compound  symmetry  functional  result
La2Au4SnBi  P-3m1  r²SCAN  imaginary dielectric function ε_2 (interband only) at 0.5 eV 73; imaginary dielectric function ε_2 (interband only) at 0.75 eV 55; imaginary dielectric function ε_2 (interband only) at 1 eV 32; imaginary dielectric function ε_2 (interband only) at 1.25 eV 22; imaginary dielectric function ε_2 (interband only) at 1.5 eV 20; imaginary dielectric function ε_2 (interband only) at 2 eV 17
SrMg10Zn2  Fmmm, #69  r²SCAN  imaginary dielectric function ε_2 (interband only) at 0.5 eV 142; imaginary dielectric function ε_2 (interband only) at 0.75 eV 78; imaginary dielectric function ε_2 (interband only) at 1 eV 52; imaginary dielectric function ε_2 (interband only) at 1.25 eV 44; imaginary dielectric function ε_2 (interband only) at 1.5 eV 31; imaginary dielectric function ε_2 (interband only) at 2 eV 16
Heusler Pd2MnAl  -  r²SCAN  imaginary dielectric function ε_2 (interband only) at 3 eV 7.2; imaginary dielectric function ε_2 (interband only) at 5 eV 9.0
Mn2TaSi  Fm-3m, #225  r²SCAN  imaginary dielectric function ε_2 (interband only) at 0.5 eV 26; imaginary dielectric function ε_2 (interband only) at 0.75 eV 5.7; imaginary dielectric function ε_2 (interband only) at 1 eV 1.4; imaginary dielectric function ε_2 (interband only) at 1.25 eV 3.1; imaginary dielectric function ε_2 (interband only) at 1.5 eV 7.1; imaginary dielectric function ε_2 (interband only) at 2 eV 18